First-principles data

Within r2SCAN, Mg₂Ta₂O₇ in P2₁/c, monoclinic is found to have a shear modulus of 42 GPa and an elastic modulus of 108 GPa.